First-principles data

hexagonal Mo1 Se4 Ta1 (P-6m2)
functional: r2SCAN+rVV10
mean atoms-in-molecules (AIM) basin volume for Ta: 13.6 Å^3
mean atoms-in-molecules (AIM) basin volume for Mo: 14.2 Å^3
mean atoms-in-molecules (AIM) basin volume for Se: 25.3 Å^3

tetragonal Ga6 Hf1 Nb1 (P4/mmm)
functional: r2SCAN
reflectance at 450 nm: 59 %
reflectance at 550 nm: 54 %
reflectance at 633 nm: 52 %
reflectance at 650 nm: 52 %